Calculated properties

Compound; Space group; System; Theory; Remark; Result
ZrN(100) slab, initially bare, with F surface coverage of 9.5 atoms per square nanometre; -; simulation cell with a 0.84 nm² cross-section parallel to the surface; r2SCAN+rVV10; "a rebuilt layer, which a real surface needn't reach; from a provisional projection; its electronic state is in doubt"; "initial-state average ICOHP of the back bonds to N left unbroken, for surface Zr that gains 1 added F neighbors -3.69 eV; mean ICOHP of the intact Zr–N back bonds after modification, for surface Zr bonded to 1 added F -3.62 eV"
aqueous cleavage of the Si-Ge bond of SiH2-Ge on an edge of a ten-atom cage cut from silicon and capped with H, as on a (100) face, with Si elsewhere (a cluster model of SiGe) by F⁻; -; 3 extra explicit H2O, [etchant] = 1 M, associative pathway; ωB97M-V/C-PCM//B3LYP-D4; this method missed its lab check; "complexation free energy at 25 °C (reactant complex minus separated reactants) 41.8 kJ mol⁻¹; ΔG of TS1 for Si-F bond formation at 25 °C with respect to the separate reactants 49.5 kJ mol⁻¹; G_rel of the 1st intermediate (adduct, T = 25 °C, referenced to separated reactants) 34.0 kJ mol⁻¹; free energy of intermediate 2, with the bond cleaved and a new group on the centre, relative to the isolated reactants at 25 °C 40.8 kJ mol⁻¹; G(TS3) − ΣG(isolated reactants) for Si–O bond making with H transfer at 25 °C 77.5 kJ mol⁻¹; ΔG of the product complex vs. separated reactants (25 °C) -6.4 kJ mol⁻¹"
adsorbed cyclo-C(CH)CHCHCHCH on the (100) surface of iridium; -; -; RPBE//rev-vdW-DF2; the same calculation in rev-vdW-DF2 missed its lab check; ΔE_form (ref. CH4(g) and H2(g)) 6.55 eV
a shorted capacitor of polar (Pca21) Hf0.5Zr0.5O2 (001) between Si-ended CoSi2(001) electrodes; -; 8 cation planes thick, ordered alloy, fluorite-type CoSi2 strained to fit the film, abrupt single-domain model, polarization counted from cubic fluorite, with 1/2 H added for each outermost cation at its top interface, polarized toward the top interface; LDA on r2SCAN+rVV10 geometries; "not checked against measurements; the electrode is strained by up to 5.1%; includes any change in the interface's reconstruction"; interface hydrogenation energy with respect to the stoichiometric interface and H2 at 0 K, with no corrections applied 0.22 eV per H added
c-BN; -; O-vacancy pair (O_N–Va_N), charge +1, spin 1/2, about Cs symmetry, nucleus: B with 4 N at 1.54 to 1.57 Å, 2.3 Å from the atom with the most spin, mean of 2 alike; hybrid DFT (HSE06); "this charge is never the stable one; in a test radical the isotropic part was over 25% off the all-electron value"; "isotropic ¹¹B hyperfine coupling constant 16.2 MHz; axial part b of the boron-11 hyperfine tensor (where A∥ = a + 2b) 0.96 MHz"
ceria (CeO2); Fm-3m; interstitial Au, in the growth that favours it most, with chemical potentials relative to the elements of 0 eV for Au; r2SCAN with HSE06 band edges; "a lower state may be missing; the defect may not keep this charge in a larger cell; not checked against measurements"; formation energy at the VBM for charge state -1 9.85 eV
an As dangling bond (backed by two Ga) near the interface of Al2O3 on As-terminated GaAs(001); -; 0.7 Å into the GaAs from interface 1, the upper As-terminated (001) face of GaAs against Al2O3, total charge -1, reaction: As-H + H in a bond of the channel → bare As + H2; r2SCAN + harmonic transition-state theory; "one path at one site in one model; the bonds that change differ from those named; the H2 is bound to the site; an end point may not be fully relaxed; more than one step, with one saddle converged; only H's modes are counted, with one too many at the saddle; no tunnelling; not checked against measurements"; "kH/kD for the forward reaction at 125 °C 1.3; kH/kD for the forward reaction at 400 °C 1.1"
Mo1 P1; P-6m2; Re substitutional on Mo; DFT (r2SCAN); not checked against measurements; solution energy of Re relative to bulk Re and bulk Mo 0.82 eV
α-cristobalite SiO2(101) slab bearing 4.9 single silanols (≡Si-OH) per square nanometer of surface; -; "band of the bend of CH bonded to two C (mixed with the motion of the slab's own bonds; the 8th highest in wavenumber of 8 such; one mode per cell) at the reacting site after the step O-H* + SiPh(OMe)3 → O-SiPh(OMe)2* + MeOH, cell covering 1.6 square nanometres"; rev-vdW-DF2; "such values missed their lab check in r2SCAN+rVV10; the product may have lower forms; less sure, as it couples to atoms that were held"; band position (harmonic approximation) 690 cm⁻¹
bare W(110); -; band of the C-H stretch of CH bonded to two C and Ru (5 modes per cell) at the reacting site after the step RuCp2 → Ru(C5H5)* + C5H5*, 1.1 nm² cell; DFT-PBEsol; "such values missed their lab check in r2SCAN+rVV10; the product may have lower forms"; intensity-weighted ⟨ν̃_harm⟩ 3162 cm⁻¹
aluminum- and yttrium-doped Pca2_1 HfO2 with the two dopants on 3.12% and 3.12% of the cation sites respectively and 1.56% of the O sites vacant for charge compensation; -; zero external stress, random alloy modelled by one Hf30AlYO63 SQS; HSE06 on r2SCAN+rVV10 geometries; not checked against measurements; calculated band gap Eg (counting any defect levels) 5.41 eV
the reaction RhO2* → RhO* + O* on Rh(100); -; -; harmonic transition-state theory on optB88-vdW//rev-vdW-DF2; the same calculation in rev-vdW-DF2 missed its lab check on barriers; "base-10 logarithm of the forward reaction rate constant in s⁻¹ at 200 °C 8.6; base-10 logarithm of the forward reaction rate constant in s⁻¹ at 300 °C 9.4; base-10 logarithm of the forward reaction rate constant in s⁻¹ at 400 °C 10.0; lg(k_rev/s⁻¹) at 300 °C, site-normalised, unit coverages 9.6"
gaseous SnF3Br; -; name: bromotrifluorotin; G0W0@ωB97X-D3(BJ)//ωB97X-D3(BJ); not checked against measurements; "vertical ionization energy from occupied level 2 (counted from the HOMO, degenerate levels as one) 14.1 eV; vertical ionization energy from occupied level 3 (counted from the HOMO, degenerate levels as one) 15.4 eV; vertical ionization energy from occupied level 4 (counted from the HOMO, degenerate levels as one) 16.2 eV; vertical ionization energy from occupied level 5 (counted from the HOMO, degenerate levels as one) 16.6 eV; vertical ionization energy from occupied level 6 (counted from the HOMO, degenerate levels as one) 19.0 eV; vertical ionization energy from occupied level 7 (counted from the HOMO, degenerate levels as one) 25.8 eV"
amorphous In-Ga-Zn oxide (In:Ga:Zn = 10:1:1); -; "In atom (with a share of the trapped electrons; neighbours O at 2.09, 2.12, 2.12 and 2.20 Å; nearest metal Ga at 2.81 Å; 2.05 Å from the defect) at an O vacancy with one H 2.5 Å away (charge -1; as H on metal; the missing O was bonded to 3 In and 1 Ga; the metals nearest to the vacant site are Ga at 1.6 Å, In at 2.1 Å, In at 2.2 Å, In at 2.4 Å and In at 3.6 Å)"; LAK ΔSCF on r2SCAN geometries; "not checked against measurements; a learned potential made the glass; the structure isn't a minimum in HSE06; metals trap two of the electrons, and in HSE06 such forms are almost never as stable as charge +1; without the cell's charged background, about 0.2 eV higher per unit of positive charge"; XPS chemical shift ΔEb of the In 3d level relative to its mean in the defect-free film -0.21 eV
SnS-type single-layer SiGeSeTe (top sublayer Si + Se, bottom sublayer Ge + Te); -; uniform ferroelectric switching at fixed lattice constants, s = path length over every atom; r2SCAN+rVV10; not checked against measurements; "metal polar displacement (armchair, s = 1.43 Å) -0.39 Å; metal polar displacement (armchair, s = 1.64 Å) -0.49 Å; metal polar displacement (armchair, s = 1.84 Å) -0.57 Å"
CHC* → C2* + H* on Al/Ru-terminated RuAl(110); -; -; r2SCAN+rVV10//rev-vdW-DF2; "not checked against measurements; the slab's lower magnetic state isn't used"; reaction energy relative to isolated adsorbed species, without coadsorbate interactions 0.21 eV
H-covered Ge(001)-2×1; -; "reaction Ga(CH3)3(g) + H* → Ga(CH3)2* + CH4(g) (exchange with a surface group; the two bonds swap partners) at a surface Sn atom next to Ge, 2.56 nm² cell"; transition-state theory on ωB97M-V//r2SCAN+rVV10; not checked against measurements; "log10 r (r in s⁻¹ per free site), from the gas phase at 1 Torr and 300 °C -5.0; log10 r (r in s⁻¹ per free site), from the gas phase at 1 Torr and 400 °C -4.2; log10 r (r in s⁻¹ per free site), from the gas phase at 1 Torr and 500 °C -3.6; lg(k/s⁻¹), adsorbed state → TS, at 300 °C 2.9; lg(k/s⁻¹), adsorbed state → TS, at 400 °C 4.3; lg(k/s⁻¹), adsorbed state → TS, at 500 °C 5.4"
monoclinic HfO2; -; W-vacancy pair (W_Hf–Va_Hf), charge -3, spin 1/2, about C1 symmetry, nucleus: W with 7 O at 1.81 to 2.31 Å, part of the defect and with the most spin; hybrid DFT (HSE06); "transition-metal guests' couplings missed their lab check; the orbital term is left out, and may be large; the isotropic part lacks core polarization; in a test radical the isotropic part was over 25% off the all-electron value"; anisotropic ¹⁸³W hyperfine coupling constant b (A∥ = a + 2b) -33.5 MHz
Zn2SnO4 (P4122) with Sb/(Sb+Zn) = 3.12% (7.7×10²⁰ cm⁻³); -; ordered neutral dopant array, site with 4 oxygen neighbours, undoped r2SCAN cell, site symmetry 2; DFT (r2SCAN); the same calculation in HSE06 missed its lab check; spin–orbit coupling (SOC) correction to the optical mass for rigid-band filling of the pure host to the same electron density 0.0 %
W in fcc Cu at the Σ = 11 symmetric tilt boundary, GB plane (332), rotation axis [1-10]; -; 1 solute atom per 1.20 nm²; DFT (r2SCAN); not checked against measurements; E(solute at its as-cleaved free-surface site) − E(solute on a substitutional site in bulk Cu) 0.55 eV
cathodic half-reaction [Ce(C5H7O2)(H2O)6]³⁺ + e⁻ → [Ce(C5H7O2)(H2O)6]²⁺ in aqueous medium; -; ligand, in any protonation state: acetylacetonate; ωB97M-V/SMD//B3LYP-D4 with 12 explicit outer waters; the method's mean absolute error on like measurements is 0.19 V; standard redox potential (vs. SHE) 1.70 V
N1 Nb1; P-6m2; Li substitutional on Nb; PBEsol on r2SCAN geometries; not checked against measurements; solution energy of Li relative to bulk Li and bulk Nb 2.29 eV
zinc-blende Si0.5Ge0.5; -; Co substitutional on Si, an ordered alloy, charge 0, spin 1/2, about C3v symmetry, nucleus: Ge with 3 Si at 2.39 to 2.41 Å and 1 Co at 2.40 Å, 2.4 Å from the atom with the most spin, mean of 3 alike; hybrid DFT (HSE06); may be spin-contaminated; "Voronoi spin population of the atom -0.156 electrons; net s-electron spin within the atom's projector augmented-wave sphere -0.010 electrons; p-orbital spin population in the atom's PAW sphere -0.109 electrons; d contribution to the site's PAW-sphere spin magnetisation 0.001 electrons"
Hf; P63/mmc; Mn diffusion by exchange with a vacancy, on the Hf sublattice, in a pair with one Hf vacancy; DFT (r2SCAN); not checked against measurements; "migration barrier within the (001) plane 1.01 eV; upper bound on the barrier to 3D long-range migration, Em 1.11 eV; highest saddle-point energy for solute jumps, relative to the most stable solute–vacancy pair 1.01 eV; impurity–vacancy binding energy (positive if attractive) 0.00 eV"
protolytic elimination of HCl from NiCl2 + HI to form NiClI in the gas phase; -; -; transition-state theory with Eckart tunneling on PBE0-D3(BJ)//ωB97X-D3(BJ); "the same calculation in ωB97M-V missed its lab check on rates; overstated, as the saddle lies below the reactants"; "log10 rate constant (cm3 molecule-1 s-1, 100 °C, high-P limit) -9.6; log10 rate constant (cm3 molecule-1 s-1, 200 °C, high-P limit) -9.5; log10 rate constant (cm3 molecule-1 s-1, 300 °C, high-P limit) -9.5; log10 rate constant (cm3 molecule-1 s-1, 400 °C, high-P limit) -9.5"
rutile SnO2; -; Zn-Zn pair (Zn_Sn–Zn_Sn), charge -3, spin 1/2, about Cs symmetry, nucleus: Zn with 6 O at 2.01 to 2.15 Å, part of the defect, 2.15 Å from the atom with the most spin; PBEsol on HSE06 geometries; "a mean over unlike nuclei or directions; another electronic state than HSE06's"; "quadrupole coupling constant of ⁶⁷Zn 3.78 MHz; Voronoi spin population of the atom 0.037 electrons"
non-crystalline In–Ga–Zn oxide with [In]:[Ga]:[Zn] = 2:3:1; -; "In atom (bonded to 6 O; 3.57 Å from the defect) at interstitial H (charge -1; as H on metal; nearest metals Ga at 1.5 Å, Ga at 2.5 Å, Ga at 2.7 Å, In at 2.9 Å and In at 3.2 Å)"; DFT (r2SCAN); "such values missed their lab check, which had only other elements; a learned potential made the glass; usually not the lowest form at this charge"; "C_Q(¹¹⁵In) -137 MHz; EFG tensor asymmetry 0.73"
Janus 2H MoSSe monolayer (no substrate) with substitutional F_S; -; -; r2SCAN+rVV10; such values missed their lab check; "charge-state transition level (+1/0) referenced to the VBM 0.93 eV; charge-state transition level (+1/0) under the CBM 0.74 eV; (+1/0) transition level referenced to vacuum -4.95 eV; charge-state transition level (0/-1) referenced to the VBM 1.88 eV; charge-state transition level (0/-1) under the CBM -0.21 eV; (0/-1) transition level referenced to vacuum -4.00 eV"
cubic Y2O3; Ia-3; Ge-Ge pair (Ge_Y–Ge_Y), q = -1, S = 1/2, 6-fold and 6-fold coordinated Y sites with mean O–Y distances of 2.28 and 2.28 Å, approximate C1 symmetry; hybrid DFT (HSE06); this charge is never the stable one; "integrated spin density summed over all Ge sites 0.50 electrons; integrated spin density summed over all O sites 0.48 electrons; integrated spin density summed over all Y sites 0.02 electrons"
Si2 Ta1; P6222; La diffusion by exchange with a vacancy, on the Si sublattice, in a pair with one Si vacancy; RPBE on r2SCAN geometries; "not checked against measurements; activation energies built on it missed their lab check"; "migration barrier Em (∥ [001]) 2.86 eV; upper bound on the barrier to 3D long-range migration, Em 3.33 eV; highest saddle-point energy for solute jumps, relative to the most stable solute–vacancy pair 2.85 eV"
amorphous In-Ga oxide (In:Ga = 1:2); -; "Ga atom (bonded to 4 O; 2.83 Å from the defect) at interstitial H (charge +1; as a hydroxyl; nearest metals Ga at 2.2 Å, Ga at 2.4 Å, Ga at 2.7 Å, Ga at 2.7 Å and Ga at 2.8 Å)"; DFT (r2SCAN); "such values missed their lab check; a learned potential made the glass; includes a lasting rearrangement of the glass"; "C_Q(⁷¹Ga) 19.5 MHz; EFG tensor asymmetry 0.33"
non-crystalline In–Ga–Zn oxide with [In]:[Ga]:[Zn] = 2:1:3; -; "Zn atom (neighbours O at 1.88, 1.89 and 1.91 Å; nearest metal Ga at 3.20 Å; 2.55 Å from the defect) at an O vacancy (charge +2; the missing O was bonded to 1 Ga and 3 Zn; nearest metals Zn at 2.3 Å, Zn at 2.4 Å, Zn at 2.6 Å, Ga at 3.0 Å and Zn at 3.4 Å)"; LAK ΔSCF on r2SCAN geometries; "not checked against measurements; a learned potential made the glass; without the cell's charged background, about 0.2 eV higher per unit of positive charge"; XPS chemical shift ΔEb of the Zn 2p level relative to its mean in the defect-free film 0.72 eV